First-principles data

We ran DFT (PBE) on O at the C position (O_C) (4-fold site) in rhombohedral Al6C3N2 (R-3m) (11.1% O-doped) and found that its unit-cell parameter a is 3.261 angstrom, its lattice constant c is 40.31 angstrom, its average nearest-neighbor distance at the 4-coordinate dopant site is 1.953 angstrom and its relative change in volume per atom is -1.392 %.

When a (100)-cut slab of Y2O3 (yttria) (thickness ≈ 11 Å) is calculated with HSE06@PBE, the VBM depth below vacuum is 6.39 eV.

When a 2D sheet of rhombohedral InTe (indium monotelluride) (R3m) (thickness 1 layer) is calculated with DFT-LDA, the E_vac − E_CBM is 3.89 eV.

We ran DFT (PBEsol) on the tetragonal CoRu(110) surface (P4/mmm) (3.6-Å-thick slab) and found that its E_surf is 3.11 J/m^2.